## ZnSnO$_{2}$ in P4mm
r2SCAN+D3(BJ) results
heat of formation: -1.28 eV atom⁻¹

## AlY$_{2}$ScO$_{6}$ in P$\bar{6}$m2
DFT (PBE) results
heat of formation: -3.38 eV atom⁻¹

## MoTaSe$_{4}$ in P2/m
PET-OMAD-S (machine-learned potential) results
remark: doubtful: it includes the strain energy of another functional's geometry
heat of formation: -0.65 eV atom⁻¹

## HfZr$_{2}$Pb$_{3}$O$_{9}$ in Pm
DFT (PBEsol) results
heat of formation: -2.60 eV atom⁻¹

## PbSnSi in Cm
PET-OMAD-S (machine-learned potential) results
heat of formation: 0.23 eV atom⁻¹

## Al$_{2}$Ga$_{2}$Bi$_{2}$O$_{9}$ in Pbam
MACE-MPA-0 (machine-learned potential) results
heat of formation: -2.22 eV atom⁻¹

## Pd6AlBBi in P-6
PET-OMat-S (machine-learned potential) results
heat of formation: -0.38 eV atom⁻¹

## Ga$_{8}$CuLu$_{2}$ in P4/mmm
r2SCAN meta-GGA results
heat of formation: -0.38 eV atom⁻¹

## Ge3Zr2HfO9 in P-3m1
PW91 results
remark: doubtful: it includes the strain energy of another functional's geometry
heat of formation: -2.37 eV atom⁻¹

## ordered InGa$_{0.5}$Al$_{0.5}$Se$_{3}$ in P$\bar{6}$m2
DFT (PBEsol) results
heat of formation: -0.46 eV atom⁻¹

## SrSc2SnO6 in R32
DFT (PBE) results
heat of formation: -2.69 eV atom⁻¹

## SnGeSeTe in Pmm2
DFT (PBE) results
heat of formation: -0.22 eV atom⁻¹

## NbRuSr$_{2}$O$_{6}$ in P4/mmm
DFT (PBEsol) results
heat of formation: -2.52 eV atom⁻¹

## Ge$_{3}$Hf$_{3}$N$_{8}$ in Pm
PET-MAD-S 1.6 (machine-learned potential) results
heat of formation: -0.90 eV atom⁻¹

## ordered Ta$_{0.5}$Nb$_{0.5}$N in C2
DFT (PBE) results
heat of formation: -1.18 eV atom⁻¹

## Cr$_{2}$CoO$_{5}$ in P2$_{1}$
PBE+U results
heat of formation: -1.74 eV atom⁻¹

## ordered Ga$_{0.5}$Al$_{0.5}$N in Cm
SevenNet-0+D3(BJ) (machine-learned potential) results
heat of formation: -1.09 eV atom⁻¹

## WTaSe$_{4}$ in P$\bar{6}$m2
PBE+D3(BJ) results
heat of formation: -0.67 eV atom⁻¹

## In$_{4}$B$_{2}$P$_{3}$Sb$_{2}$As in Cm
DFT (PBEsol) results
heat of formation: 0.06 eV atom⁻¹

## half-Heusler SnAuMg
DFT-LDA results
heat of formation: -0.50 eV atom⁻¹

## Cd$_{7}$S$_{6}$Se in R3m
SevenNet-l3i5 (machine-learned potential) results
heat of formation: -0.64 eV atom⁻¹

## NbSi2C3 in P3m1
rVV10 results
heat of formation: 0.48 eV atom⁻¹

## Ti$_{2}$LaNaO$_{6}$ in Amm2
MACE-MPA-0 (machine-learned potential) results
heat of formation: -3.19 eV atom⁻¹

## MgAgCu in Imma
PW91 results
remark: doubtful: it includes the strain energy of another functional's geometry
heat of formation: -0.09 eV atom⁻¹

## Sr$_{8}$Rb$_{2}$Si$_{3}$S$_{5}$ in Fmm2
MACE-MPA-0 (machine-learned potential) results
heat of formation: -0.99 eV atom⁻¹

## TaVO5 in I4mm
DFT-LDA results
heat of formation: -2.69 eV atom⁻¹

## Hg$_{3}$STe$_{2}$ in P3m1
DFT (PBEsol) results
heat of formation: -0.12 eV atom⁻¹

## Fe$_{2}$ScY$_{4}$Mg in R$\bar{3}$m
DFT-LDA results
remark: doubtful: it includes the strain energy of another functional's geometry
heat of formation: 0.25 eV atom⁻¹

## TiMg$_{2}$SiO$_{6}$ in R3
DFT (PBEsol) results
heat of formation: -2.92 eV atom⁻¹

## ordered AlSe$_{0.875}$S$_{0.125}$ in P3m1
PBE+D3(BJ) results
heat of formation: -0.68 eV atom⁻¹

## ZnSnO3 in R32, started as R3
SevenNet-l3i5 (machine-learned potential) results
heat of formation: -1.50 eV atom⁻¹

## PbSiGe$_{2}$ in P3m1
MACE-MPA-0 (machine-learned potential) results
heat of formation: 0.24 eV atom⁻¹